Simulation summary

Q: What does DFT-PBEsol give for Al3Cr (I4/mmm, tetragonal) (+2% uniaxial strain along [001], other dimensions held) (remark: not the ground state)?
A: The total magnetic moment per atom is 0.52 Bohr magnetons per atom.